Calculated properties

B at the Σ5 symmetric tilt GB in bcc Mo with boundary plane (310) and tilt axis [001], solute coverage 1.27 atoms/nm² | RPBE (remark: the same calculation in r2SCAN missed its lab check) | segregation energy at the most favorable segregation site, referenced to the lowest-energy bulk Mo site (negative means segregation is favorable) -3.13 eV